Computed values

Formula  Space group  System  Functional  Remark  Result
FeGa3  P42/mnm  (001) face, 9.9 Å thick  DFT-PBEsol  doubtful  work function 4.58 eV
CoAl4  R-3m  -  PW91  -  electronic density of states near the Fermi level (within about 0.2 eV) 0.512 states/eV per atom; spin polarization near the Fermi level -16.55 %; maximum atom-resolved spin moment 0.615 Bohr magnetons
CaF2-type PtAl2  -  (111) face, 10.2 Å thick  PBEsol+SOC  -  electronic density of states near the Fermi level (within about 0.2 eV) 0.414 states/eV per atom
TiNbC  P3m1  neutral carbon vacancy, 27-atom cell, chemical potentials of the pure elements  DFT-r2SCAN  -  defect formation enthalpy ΔHf 2.50 eV
Pt3Au2Cu  -  (100) surface slab, around 9 Å in thickness, indices relative to the ordered structure's axes, outermost Au exchanged for In  DFT-r2SCAN  -  computed band gap 0.00 eV
cubic Ag2O  -  (111) face, 10.9 Å thick  DFT-r2SCAN  -  electron affinity 4.52 eV
HfSn2S5Se  Cm  -  rev-vdW-DF2  doubtful: it includes the strain energy of another functional's geometry  ΔEf -0.80 eV/atom
GaAl2PAs2  P3m1  -  MS2  -  computed largest energy gap near the Fermi level 1.593 eV; computed HOMO-LUMO energy gap ΔEHL 1.593 eV